{"compound": "ordered GaP₀.₇₅As₀.₂₅", "space_group": "Amm2", "system": "+1.5% uniaxial strain along [100]", "method": "PBEsol", "strain energy [meV atom⁻¹]": 1.858, "uniaxial stress (tension positive) [GPa]": 1.903}
{"compound": "hcp gold", "system": "+0.8% biaxial strain in the (11-20) plane", "method": "EAM (force field)", "strain energy [meV atom⁻¹]": 1.187, "average in-plane stress (σxx + σyy)/2 (tensile > 0) [GPa]": 1.443}